Calculated properties

PET-OMat-S (machine-learned potential) run on AuAgSb₂Te₂ (#8) finished: volume = 29.1 Å³/atom
optPBE-vdW run on Co₇Ti₄Ge₆ (#229), point defect Ir_Ge, site fraction 1/12 (remark: doubtful: it includes the strain energy of another functional's geometry) finished: substitution energy = 0.60 eV
SevenNet-0 (machine-learned potential) run on Sc₆GeS₅ (#12), (010) slab, 5.5 Å slab finished: surface energy = 0.98 J/m2
HSEsol+SOC run on BiIn₂Te (#63), (001) slab, 6.1 Å slab (remark: doubtful: this k-mesh is coarse for a metal) finished: work function = 4.65 eV
LDA run on VIn₂O₅ (#63) finished: magnetic moment = 0.12 μB/atom
r²SCAN run on MoCo3Al2 (P4/mmm), (101) surface, 5.2 Å film finished: mean distance to the nearest neighbour = 2.388 Å, distance between the film's outermost nuclei = 4.438 Å, shortest distance between two atoms = 2.353 Å
HSE06 run on Ir₂LaSrGe₄ (#38), (010) slab, 6.6 Å slab finished: density of states within about 0.2 eV of the Fermi level = 0.517 states/eV per atom
PBEsol run on PrAlGe (I41md), (110) surface, 4.4 Å film (remark: doubtful) finished: density of states within about 0.2 eV of the Fermi level = 2.691 states/eV per atom
LDA run on TlLi₂Cl₃ (#71) finished: computed smallest direct gap = 3.734 eV
PBEsol run on MoPt2-type Pt₂W, point defect In_W, site fraction 1/9 finished: density of states within about 0.4 eV of the Fermi level = 0.517 states/eV per atom
LDA run on IrP₂ (#14) finished: formation energy = -0.80 eV/atom
r²SCAN run on HgCdS₂ (#122), (110) slab, 6.2 Å slab (remark: doubtful: this method may have relaxed the cell to another structure than the given one) finished: electron affinity = 4.21 eV
r²SCAN run on Sc2SnN (R-3m) finished: density of states within about 0.2 eV of the Fermi level = 0.274 states/eV per atom, mean Fermi velocity = 5.699 10⁵ m/s
r²SCAN run on Pt₅Cr (#65), (010) slab, 17.5 Å slab finished: density of states within about 0.2 eV of the Fermi level = 1.207 states/eV per atom, spin polarisation near the Fermi level = 37.36 %, largest spin moment on one atom = 3.112 μB
HSE06 run on Ta₂BaO₆ (#162) finished: computed widest gap near the Fermi level = 5.923 eV, computed gap between filled and empty levels = 5.923 eV [measured: Ta2BaO6 (orthorhombic): band gap 4.1 eV]
PBEsol run on SnVNbTi (#216) finished: density of states within about 0.2 eV of the Fermi level = 0.513 states/eV per atom, mean Fermi velocity = 2.300 10⁵ m/s, spin polarisation near the Fermi level = -17.76 %, shear modulus (Hill average) = 46.50 GPa, Young's modulus (Hill average) = 126.5 GPa, elastic constant C11 = 192.2 GPa